amorphous form of Ga₂O₃, O atom (neighbours Ga at 1.83 Å (which has 4 O), Ga at 2.01 Å (5 O), Ga at 2.10 Å (5 O); 2.22 Å from the defect) at an O vacancy (charge +2; the missing O was bonded to 3 Ga; nearest metals Ga at 1.8 Å, Ga at 2.5 Å, Ga at 2.5 Å, Ga at 2.5 Å and Ga at 3.1 Å), 1 eV broadening, energy scale calibrated to ZnO's measured peak | r²SCAN with a full core hole (remark: such values missed their lab check; a learned potential made the glass; includes a lasting rearrangement of the glass) | O K-edge onset energy (σ = 0.25 Mb) 532.16 eV | spectral centroid E_c of the oxygen K-edge absorption in the range 528 to 548 eV 538.32 eV | 1st peak energy in O K-XANES (of 4 peaks) 533.9 eV | O K-edge XAS peak position (peak 2 of 4) 538.2 eV | oxygen K-edge NEXAFS peak position (3rd peak out of 4) 540.4 eV | E_peak (O K-edge XAS, peak 4 of 4) 543.9 eV
a-InGaO (In:Ga = 1:5), O atom (neighbours Ga at 1.87 Å (which has 4 O), Ga at 1.89 Å (5 O), Ga at 1.99 Å (5 O)), defect-free, quenched sample 5, 1 eV broadening, energy scale calibrated to ZnO's measured peak | LAK with a full core hole on r²SCAN geometries (remark: such values missed their lab check; a learned potential made the glass) | O K-edge onset energy (σ = 0.25 Mb) 532.56 eV | spectral centroid E_c of the oxygen K-edge absorption in the range 528 to 548 eV 539.11 eV | 1st peak energy in O K-XANES (of 3 peaks) 534.3 eV | O K-edge XAS peak position (peak 2 of 3) 539.4 eV | oxygen K-edge NEXAFS peak position (3rd peak out of 3) 545.4 eV
a-InGaZnO₄ model prepared by cooling at 270 K/ps, O atom (neighbours Ga at 1.84 Å (which has 4 O), Zn at 1.97 Å (4 O), In at 2.08 Å (6 O)), defect-free, quenched sample 6, 1 eV broadening, energy scale calibrated to ZnO's measured peak | r²SCAN with a full core hole (remark: such values missed their lab check; a learned potential made the glass) | O K-edge onset energy (σ = 0.25 Mb) 531.77 eV | spectral centroid E_c of the oxygen K-edge absorption in the range 528 to 548 eV 538.95 eV | 1st peak energy in O K-XANES (of 3 peaks) 533.8 eV | O K-edge XAS peak position (peak 2 of 3) 538.1 eV | oxygen K-edge NEXAFS peak position (3rd peak out of 3) 544.4 eV
a-GaZnO (Ga:Zn = 5:1), O atom (neighbours Ga at 1.83 Å (which has 4 O), Ga at 1.85 Å (4 O), Zn at 2.04 Å (4 O)), defect-free, quenched sample 2, 1 eV broadening, energy scale calibrated to ZnO's measured peak | r²SCAN with a full core hole (remark: such values missed their lab check; a learned potential made the glass) | O K-edge onset energy (σ = 0.25 Mb) 532.50 eV | spectral centroid E_c of the oxygen K-edge absorption in the range 528 to 548 eV 538.81 eV | 1st peak energy in O K-XANES (of 2 peaks) 535.2 eV | O K-edge XAS peak position (peak 2 of 2) 544.7 eV
amorphous In-Ga-Zn oxide (In:Ga:Zn = 2:3:1), O atom (of a hydroxyl; neighbours In at 2.20 Å (which has 6 O), In at 2.24 Å (5 O), In at 2.26 Å (5 O); H at 0.980 Å; 0.98 Å from the defect) at interstitial H (charge +1; as a hydroxyl; nearest metals Zn at 2.5 Å, Ga at 2.6 Å, In at 2.6 Å, In at 2.7 Å and In at 2.7 Å), 1 eV broadening, energy scale calibrated to ZnO's measured peak | r²SCAN with half a core hole (remark: such values missed their lab check; a learned potential made the glass) | O K-edge onset energy (σ = 0.25 Mb) 533.39 eV | spectral centroid E_c of the oxygen K-edge absorption in the range 528 to 548 eV 539.97 eV | 1st peak energy in O K-XANES (of 2 peaks) 535.3 eV | O K-edge XAS peak position (peak 2 of 2) 540.1 eV
a-GaZnO (Ga:Zn = 1:1), O atom (neighbours Ga at 1.80 Å (which has 4 O), Zn at 1.88 Å (4 O), Zn at 2.03 Å (4 O)), defect-free, quenched sample 2, 1 eV broadening, energy scale calibrated to ZnO's measured peak | r²SCAN with half a core hole (remark: such values missed their lab check; a learned potential made the glass) | O K-edge onset energy (σ = 0.25 Mb) 532.01 eV | spectral centroid E_c of the oxygen K-edge absorption in the range 528 to 548 eV 539.01 eV | 1st peak energy in O K-XANES (of 3 peaks) 537.3 eV | O K-edge XAS peak position (peak 2 of 3) 541.1 eV | oxygen K-edge NEXAFS peak position (3rd peak out of 3) 544.6 eV
amorphous indium gallium zinc oxide with an atomic ratio of In:Ga:Zn = 3:2:1, O atom (of a hydroxyl; neighbours In at 2.16 Å (which has 6 O), In at 2.30 Å (5 O), In at 2.37 Å (6 O); H at 0.979 Å; 0.98 Å from the defect) at interstitial H (charge +1; as a hydroxyl; nearest metals In at 2.5 Å, In at 2.5 Å, In at 2.6 Å, In at 3.1 Å and Ga at 3.3 Å), 1 eV broadening, energy scale calibrated to ZnO's measured peak | r²SCAN with half a core hole (remark: such values missed their lab check; a learned potential made the glass) | O K-edge onset energy (σ = 0.25 Mb) 533.23 eV | spectral centroid E_c of the oxygen K-edge absorption in the range 528 to 548 eV 539.85 eV | 1st peak energy in O K-XANES (of 2 peaks) 535.2 eV | O K-edge XAS peak position (peak 2 of 2) 539.5 eV
amorphous In2O3, O atom (neighbours In at 2.07 Å (which has 5 O), In at 2.14 Å (5 O), In at 2.16 Å (6 O)), defect-free, quenched sample 7, 1 eV broadening, energy scale calibrated to ZnO's measured peak | LAK with a full core hole on r²SCAN geometries (remark: such values missed their lab check; a learned potential made the glass) | O K-edge onset energy (σ = 0.25 Mb) 531.27 eV | spectral centroid E_c of the oxygen K-edge absorption in the range 528 to 548 eV 538.09 eV | 1st peak energy in O K-XANES (of 2 peaks) 533.1 eV | O K-edge XAS peak position (peak 2 of 2) 543.1 eV
a-InZnO (In:Zn = 5:1), O atom (neighbours Zn at 1.99 Å (which has 4 O), In at 2.11 Å (6 O), In at 2.12 Å (5 O); 3.23 Å from the defect) at an O vacancy (charge 0; the missing O was bonded to 3 In and 1 Zn; nearest metals In at 2.0 Å, In at 2.2 Å, In at 2.5 Å, Zn at 3.3 Å and In at 3.5 Å), 1 eV broadening, energy scale calibrated to ZnO's measured peak | r²SCAN with a full core hole (remark: such values missed their lab check; a learned potential made the glass; it may ionize in a larger cell) | O K-edge onset energy (σ = 0.25 Mb) 531.11 eV | spectral centroid E_c of the oxygen K-edge absorption in the range 528 to 548 eV 538.37 eV | 1st peak energy in O K-XANES (of 4 peaks) 532.7 eV | O K-edge XAS peak position (peak 2 of 4) 538.4 eV | oxygen K-edge NEXAFS peak position (3rd peak out of 4) 542.3 eV | E_peak (O K-edge XAS, peak 4 of 4) 544.8 eV
a-InZnO (In:Zn = 1:3), O atom (neighbours Zn at 2.02 Å (which has 4 O), Zn at 2.03 Å (4 O), In at 2.20 Å (5 O), In at 2.24 Å (6 O)), defect-free, quenched sample 6, 1 eV broadening, energy scale calibrated to ZnO's measured peak | r²SCAN with half a core hole (remark: such values missed their lab check; a learned potential made the glass) | O K-edge onset energy (σ = 0.25 Mb) 531.27 eV | spectral centroid E_c of the oxygen K-edge absorption in the range 528 to 548 eV 538.43 eV | 1st peak energy in O K-XANES (of 4 peaks) 533.3 eV | O K-edge XAS peak position (peak 2 of 4) 536.1 eV | oxygen K-edge NEXAFS peak position (3rd peak out of 4) 539.0 eV | E_peak (O K-edge XAS, peak 4 of 4) 544.4 eV
amorphous indium gallium zinc oxide with an atomic ratio of In:Ga:Zn = 2:2:1, random O atom, defect-free | LAK with a full core hole on r²SCAN geometries (remark: such values missed their lab check; a learned potential made the glass) | arithmetic mean of the oxygen K-edge onsets of 64 sites (defined at 0.25 Mb, 1 eV spectral broadening, energy axis calibrated with the measured ZnO peak) 531.94 eV | lowest site-resolved O K-edge NEXAFS onset (64 sites, threshold of 0.25 Mb, spectra broadened by 1 eV and calibrated to the experimental peak of ZnO) 530.79 eV | 64-site maximum of the O K-shell photoabsorption threshold E_th (0.25 Mb crossing, 1 eV smearing, calibrated to the experimental ZnO peak position) 533.32 eV | 1σ(E_onset) for O K-edge absorption over 64 sites 0.45 eV | mean O K-edge absorption threshold energy over the 11 sites coordinated to 2 In and 1 Ga (defined at 0.25 Mb, 1 eV broadening, energy axis calibrated on the measured ZnO peak) 531.68 eV | 5-site average of the K-shell photoabsorption threshold E_th of O in a coordination environment of 2 In, 1 Ga and 1 Zn (0.25 Mb crossing, 1 eV smearing, calibrated to the experimental ZnO peak position) 532.22 eV
a-InGaO (In:Ga = 1:1), O atom (neighbours In at 2.05 Å (which has 4 O), In at 2.19 Å (5 O), In at 2.22 Å (6 O)), defect-free, quenched sample 6, 1 eV broadening, energy scale calibrated to ZnO's measured peak | r²SCAN with a full core hole (remark: such values missed their lab check; a learned potential made the glass) | O K-edge onset energy (σ = 0.25 Mb) 530.88 eV | spectral centroid E_c of the oxygen K-edge absorption in the range 528 to 548 eV 538.10 eV | 1st peak energy in O K-XANES (of 3 peaks) 533.0 eV | O K-edge XAS peak position (peak 2 of 3) 537.6 eV | oxygen K-edge NEXAFS peak position (3rd peak out of 3) 545.7 eV
amorphous In-Ga-Zn oxide (In:Ga:Zn = 4:1:1), O atom (of a hydroxyl; neighbours Ga at 2.05 Å (which has 6 O), In at 2.26 Å (5 O), In at 2.34 Å (6 O); H at 0.991 Å; 0.99 Å from the defect) at interstitial H (charge +1; as a hydroxyl; nearest metals Ga at 2.7 Å, In at 2.7 Å, In at 2.8 Å, In at 2.9 Å and In at 3.0 Å), 1 eV broadening, energy scale calibrated to ZnO's measured peak | r²SCAN with half a core hole (remark: such values missed their lab check; a learned potential made the glass; includes a lasting rearrangement of the glass) | O K-edge onset energy (σ = 0.25 Mb) 532.70 eV | spectral centroid E_c of the oxygen K-edge absorption in the range 528 to 548 eV 540.09 eV | 1st peak energy in O K-XANES (of 4 peaks) 536.2 eV | O K-edge XAS peak position (peak 2 of 4) 538.4 eV | oxygen K-edge NEXAFS peak position (3rd peak out of 4) 540.5 eV | E_peak (O K-edge XAS, peak 4 of 4) 542.3 eV
amorphous In-Ga oxide (In:Ga = 1:2), O atom (neighbours Ga at 1.81 Å (which has 4 O), Ga at 1.90 Å (5 O), In at 2.08 Å (5 O)), defect-free, quenched sample 8, 1 eV broadening, energy scale calibrated to ZnO's measured peak | r²SCAN with a full core hole (remark: such values missed their lab check; a learned potential made the glass) | O K-edge onset energy (σ = 0.25 Mb) 532.38 eV | spectral centroid E_c of the oxygen K-edge absorption in the range 528 to 548 eV 538.94 eV | 1st peak energy in O K-XANES (of 2 peaks) 534.7 eV | O K-edge XAS peak position (peak 2 of 2) 536.7 eV
a-InGaO (In:Ga = 2:1), O atom (neighbours Ga at 1.80 Å (which has 4 O), In at 2.05 Å (6 O), In at 2.11 Å (6 O)), defect-free, quenched sample 1, rearranged to a lower form, 1 eV broadening, energy scale calibrated to ZnO's measured peak | r²SCAN with a full core hole (remark: such values missed their lab check; a learned potential made the glass) | O K-edge onset energy (σ = 0.25 Mb) 531.81 eV | spectral centroid E_c of the oxygen K-edge absorption in the range 528 to 548 eV 538.78 eV | 1st peak energy in O K-XANES (of 2 peaks) 534.2 eV | O K-edge XAS peak position (peak 2 of 2) 539.8 eV
a-GaZnO (Ga:Zn = 1:5), O atom (neighbours Zn at 1.92 Å (which has 4 O), Ga at 1.96 Å (5 O), Zn at 2.05 Å (4 O), Zn at 2.11 Å (4 O)), defect-free, quenched sample 6, 1 eV broadening, energy scale calibrated to ZnO's measured peak | r²SCAN with a full core hole (remark: such values missed their lab check; a learned potential made the glass) | O K-edge onset energy (σ = 0.25 Mb) 532.39 eV | spectral centroid E_c of the oxygen K-edge absorption in the range 528 to 548 eV 538.60 eV | 1st peak energy in O K-XANES (of 4 peaks) 535.3 eV | O K-edge XAS peak position (peak 2 of 4) 540.0 eV | oxygen K-edge NEXAFS peak position (3rd peak out of 4) 543.5 eV | E_peak (O K-edge XAS, peak 4 of 4) 546.5 eV
amorphous indium gallium zinc oxide with an atomic ratio of In:Ga:Zn = 10:1:1, O atom (neighbours Ga at 1.89 Å (which has 3 O), In at 2.14 Å (5 O), In at 2.29 Å (5 O), In at 2.29 Å (6 O); 2.27 Å from the defect) at an O vacancy (charge 0; the missing O was bonded to 2 In and 1 Ga; nearest metals Ga at 1.5 Å, In at 1.6 Å, In at 2.3 Å, In at 3.2 Å and In at 3.5 Å), 1 eV broadening, energy scale calibrated to ZnO's measured peak | LAK with a full core hole on r²SCAN geometries (remark: such values missed their lab check; a learned potential made the glass) | O K-edge onset energy (σ = 0.25 Mb) 531.41 eV | spectral centroid E_c of the oxygen K-edge absorption in the range 528 to 548 eV 538.41 eV | 1st peak energy in O K-XANES (of 3 peaks) 534.2 eV | O K-edge XAS peak position (peak 2 of 3) 541.3 eV | oxygen K-edge NEXAFS peak position (3rd peak out of 3) 544.6 eV
amorphous In-Zn oxide (In:Zn = 2:1), O atom (neighbours Zn at 1.97 Å (which has 4 O), In at 2.15 Å (4 O), In at 2.22 Å (6 O), In at 2.34 Å (6 O); 2.69 Å from the defect) at an O vacancy (charge +2; the missing O was bonded to 3 In; nearest metals In at 2.0 Å, In at 2.5 Å, In at 3.4 Å, In at 3.5 Å and In at 3.7 Å), 1 eV broadening, energy scale calibrated to ZnO's measured peak | r²SCAN with half a core hole (remark: such values missed their lab check; a learned potential made the glass) | O K-edge onset energy (σ = 0.25 Mb) 530.71 eV | spectral centroid E_c of the oxygen K-edge absorption in the range 528 to 548 eV 538.10 eV | 1st peak energy in O K-XANES (of 2 peaks) 534.7 eV | O K-edge XAS peak position (peak 2 of 2) 539.5 eV
a-InZnO (In:Zn = 1:5), O atom (neighbours Zn at 1.94 Å (which has 4 O), Zn at 1.94 Å (4 O), Zn at 2.10 Å (5 O), In at 2.23 Å (6 O)), defect-free, quenched sample 3, 1 eV broadening, energy scale calibrated to ZnO's measured peak | LAK with a full core hole on r²SCAN geometries (remark: such values missed their lab check; a learned potential made the glass) | O K-edge onset energy (σ = 0.25 Mb) 532.00 eV | spectral centroid E_c of the oxygen K-edge absorption in the range 528 to 548 eV 538.46 eV | 1st peak energy in O K-XANES (of 3 peaks) 534.5 eV | O K-edge XAS peak position (peak 2 of 3) 537.7 eV | oxygen K-edge NEXAFS peak position (3rd peak out of 3) 543.6 eV
amorphous In-Ga-Zn oxide (In:Ga:Zn = 5:1:6), O atom (neighbours Zn at 1.95 Å (which has 4 O), Zn at 1.98 Å (4 O), In at 2.13 Å (5 O), Zn at 2.21 Å (4 O); 2.35 Å from the defect) at an O vacancy (charge +2; the missing O was bonded to 2 In and 2 Zn; nearest metals In at 2.2 Å, Zn at 2.5 Å, Zn at 2.5 Å, Zn at 2.9 Å and Zn at 3.2 Å), 1 eV broadening, energy scale calibrated to ZnO's measured peak | r²SCAN with half a core hole (remark: such values missed their lab check; a learned potential made the glass; includes a lasting rearrangement of the glass) | O K-edge onset energy (σ = 0.25 Mb) 531.52 eV | spectral centroid E_c of the oxygen K-edge absorption in the range 528 to 548 eV 538.24 eV | 1st peak energy in O K-XANES (of 3 peaks) 534.6 eV | O K-edge XAS peak position (peak 2 of 3) 536.7 eV | oxygen K-edge NEXAFS peak position (3rd peak out of 3) 546.9 eV
amorphous indium gallium zinc oxide with an atomic ratio of In:Ga:Zn = 1:4:1, O atom (neighbours Ga at 1.82 Å (which has 4 O), Zn at 1.93 Å (3 O), In at 2.11 Å (6 O)), defect-free, quenched sample 4, 1 eV broadening, energy scale calibrated to ZnO's measured peak | r²SCAN with half a core hole (remark: such values missed their lab check; a learned potential made the glass) | O K-edge onset energy (σ = 0.25 Mb) 532.21 eV | spectral centroid E_c of the oxygen K-edge absorption in the range 528 to 548 eV 538.77 eV | 1st peak energy in O K-XANES (of 3 peaks) 535.1 eV | O K-edge XAS peak position (peak 2 of 3) 539.5 eV | oxygen K-edge NEXAFS peak position (3rd peak out of 3) 543.5 eV
a-GaZnO (Ga:Zn = 1:2), O atom (neighbours Ga at 1.87 Å (which has 4 O), Ga at 1.89 Å (4 O), Zn at 2.08 Å (4 O), Zn at 2.10 Å (4 O)), defect-free, quenched sample 7, 1 eV broadening, energy scale calibrated to ZnO's measured peak | r²SCAN with a full core hole (remark: such values missed their lab check; a learned potential made the glass) | O K-edge onset energy (σ = 0.25 Mb) 533.12 eV | spectral centroid E_c of the oxygen K-edge absorption in the range 528 to 548 eV 538.70 eV | 1st peak energy in O K-XANES (of 3 peaks) 535.4 eV | O K-edge XAS peak position (peak 2 of 3) 537.0 eV | oxygen K-edge NEXAFS peak position (3rd peak out of 3) 545.3 eV
amorphous indium gallium zinc oxide with an atomic ratio of In:Ga:Zn = 3:1:1, O atom (of a hydroxyl; neighbours Ga at 1.92 Å (which has 6 O), Zn at 2.03 Å (5 O), In at 2.59 Å (6 O); H at 0.984 Å; 0.98 Å from the defect) at interstitial H (charge +1; as a hydroxyl; nearest metals Ga at 2.4 Å, Zn at 2.4 Å, Zn at 2.7 Å, In at 3.0 Å and In at 3.2 Å), 1 eV broadening, energy scale calibrated to ZnO's measured peak | r²SCAN with half a core hole (remark: such values missed their lab check; a learned potential made the glass) | O K-edge onset energy (σ = 0.25 Mb) 534.13 eV | spectral centroid E_c of the oxygen K-edge absorption in the range 528 to 548 eV 540.38 eV | 1st peak energy in O K-XANES (of 2 peaks) 536.6 eV | O K-edge XAS peak position (peak 2 of 2) 540.0 eV
amorphous In-Ga-Zn oxide (In:Ga:Zn = 5:1:3), O atom (neighbours Zn at 1.95 Å (which has 4 O), In at 2.10 Å (5 O), In at 2.20 Å (5 O), In at 2.37 Å (6 O); 1.8 Å from the defect) at an O vacancy (charge +2; the missing O was bonded to 2 In and 2 Zn; nearest metals Zn at 1.8 Å, Zn at 2.0 Å, In at 2.4 Å, In at 2.4 Å and Ga at 3.1 Å), 1 eV broadening, energy scale calibrated to ZnO's measured peak | r²SCAN with a full core hole (remark: such values missed their lab check; a learned potential made the glass; includes a lasting rearrangement of the glass) | O K-edge onset energy (σ = 0.25 Mb) 531.49 eV | spectral centroid E_c of the oxygen K-edge absorption in the range 528 to 548 eV 538.37 eV | 1st peak energy in O K-XANES (of 3 peaks) 532.8 eV | O K-edge XAS peak position (peak 2 of 3) 538.0 eV | oxygen K-edge NEXAFS peak position (3rd peak out of 3) 545.6 eV
amorphous indium gallium zinc oxide with an atomic ratio of In:Ga:Zn = 4:2:3, random O atom, defect-free | LAK with a full core hole on r²SCAN geometries (remark: such values missed their lab check; a learned potential made the glass) | mean O K-edge absorption threshold energy over the 4 sites coordinated to 2 In and 1 Zn (defined at 0.25 Mb, 1 eV broadening, energy axis calibrated on the measured ZnO peak) 531.33 eV | mean O K-edge absorption threshold energy over the 3 sites coordinated to 2 In and 2 Zn (defined at 0.25 Mb, 1 eV broadening, energy axis calibrated on the measured ZnO peak) 531.59 eV | mean O K-edge absorption threshold energy over the 5 sites coordinated to 3 In and 1 Zn (defined at 0.25 Mb, 1 eV broadening, energy axis calibrated on the measured ZnO peak) 531.54 eV | mean O K-edge absorption threshold energy over the 7 sites coordinated to 1 In and 2 Ga (defined at 0.25 Mb, 1 eV broadening, energy axis calibrated on the measured ZnO peak) 532.36 eV | 9-site average of the K-shell photoabsorption threshold E_th of O in a coordination environment of 1 In, 1 Ga and 1 Zn (0.25 Mb crossing, 1 eV smearing, calibrated to the experimental ZnO peak position) 531.73 eV | normalized first moment of the O K-edge absorption spectrum over 528–548 eV (1 eV broadening, calibrated to the measured ZnO peak, 48-site average) 538.50 eV
amorphous indium gallium zinc oxide with an atomic ratio of In:Ga:Zn = 2:1:3, O atom (neighbours Zn at 2.00 Å (which has 4 O), In at 2.05 Å (5 O), In at 2.13 Å (6 O), Zn at 2.18 Å (5 O)), defect-free, quenched sample 6, 1 eV broadening, energy scale calibrated to ZnO's measured peak | r²SCAN with half a core hole (remark: such values missed their lab check; a learned potential made the glass) | O K-edge onset energy (σ = 0.25 Mb) 531.78 eV | spectral centroid E_c of the oxygen K-edge absorption in the range 528 to 548 eV 538.54 eV | 1st peak energy in O K-XANES (of 2 peaks) 534.2 eV | O K-edge XAS peak position (peak 2 of 2) 538.5 eV
amorphous indium gallium zinc oxide with an atomic ratio of In:Ga:Zn = 2:1:1, O atom (neighbours In at 2.05 Å (which has 5 O), In at 2.12 Å (5 O), In at 2.13 Å (6 O)), defect-free, quenched sample 6, 1 eV broadening, energy scale calibrated to ZnO's measured peak | r²SCAN with half a core hole (remark: such values missed their lab check; a learned potential made the glass) | O K-edge onset energy (σ = 0.25 Mb) 531.20 eV | spectral centroid E_c of the oxygen K-edge absorption in the range 528 to 548 eV 538.28 eV | 1st peak energy in O K-XANES (of 3 peaks) 533.0 eV | O K-edge XAS peak position (peak 2 of 3) 537.4 eV | oxygen K-edge NEXAFS peak position (3rd peak out of 3) 540.2 eV
amorphous In-Zn oxide (In:Zn = 1:2), O atom (neighbours Zn at 1.94 Å (which has 4 O), In at 2.06 Å (5 O), In at 2.10 Å (6 O)), defect-free, quenched sample 2, 1 eV broadening, energy scale calibrated to ZnO's measured peak | r²SCAN with half a core hole (remark: such values missed their lab check; a learned potential made the glass) | O K-edge onset energy (σ = 0.25 Mb) 531.38 eV | spectral centroid E_c of the oxygen K-edge absorption in the range 528 to 548 eV 538.40 eV | 1st peak energy in O K-XANES (of 2 peaks) 533.1 eV | O K-edge XAS peak position (peak 2 of 2) 538.6 eV
a-GaZnO (Ga:Zn = 2:1), O atom (neighbours Ga at 1.81 Å (which has 4 O), Ga at 1.83 Å (4 O), Zn at 2.05 Å (5 O)), defect-free, quenched sample 2, 1 eV broadening, energy scale calibrated to ZnO's measured peak | r²SCAN with half a core hole (remark: such values missed their lab check; a learned potential made the glass) | O K-edge onset energy (σ = 0.25 Mb) 532.68 eV | spectral centroid E_c of the oxygen K-edge absorption in the range 528 to 548 eV 539.19 eV | 1st peak energy in O K-XANES (of 2 peaks) 536.9 eV | O K-edge XAS peak position (peak 2 of 2) 540.3 eV
a-InGaO (In:Ga = 3:1), O atom (of a hydroxyl; neighbours In at 2.19 Å (which has 6 O), In at 2.24 Å (6 O), In at 2.48 Å (6 O); H at 0.979 Å; 0.98 Å from the defect) at interstitial H (charge +1; as a hydroxyl; nearest metals In at 2.5 Å, In at 2.7 Å, In at 2.9 Å, In at 3.0 Å and In at 3.1 Å), 1 eV broadening, energy scale calibrated to ZnO's measured peak | LAK with a full core hole on r²SCAN geometries (remark: such values missed their lab check; a learned potential made the glass) | O K-edge onset energy (σ = 0.25 Mb) 533.19 eV | spectral centroid E_c of the oxygen K-edge absorption in the range 528 to 548 eV 539.12 eV | 1st peak energy in O K-XANES (of 3 peaks) 536.1 eV | O K-edge XAS peak position (peak 2 of 3) 538.7 eV | oxygen K-edge NEXAFS peak position (3rd peak out of 3) 540.4 eV
amorphous In-Ga-Zn oxide (In:Ga:Zn = 1:1:2), O atom (neighbours Ga at 1.82 Å (which has 4 O), Zn at 1.93 Å (5 O), In at 2.21 Å (6 O)), defect-free, quenched sample 6, 1 eV broadening, energy scale calibrated to ZnO's measured peak | r²SCAN with half a core hole (remark: such values missed their lab check; a learned potential made the glass) | O K-edge onset energy (σ = 0.25 Mb) 531.98 eV | spectral centroid E_c of the oxygen K-edge absorption in the range 528 to 548 eV 538.54 eV | 1st peak energy in O K-XANES (of 2 peaks) 534.5 eV | O K-edge XAS peak position (peak 2 of 2) 536.4 eV